Q: What does HSE06 give for Ti incorporated on the Ga sublattice in alpha-GaN (charge 0, spin 1/2, about Cs symmetry, nucleus: Ga with 4 N at 1.93 to 1.95 Å, 3.23 Å from the atom with the most spin, mean of 2 alike)?
A: The C_Q(⁶⁹Ga) is 3.08 MHz, the asymmetry of the EFG tensor is 0.43, the integrated spin magnetization in the atom's Voronoi volume is 0.006 electrons, the s contribution to the site's PAW-sphere spin magnetisation is 0.003 electrons and the site-projected net spin of p character (PAW sphere) is 0.003 electrons.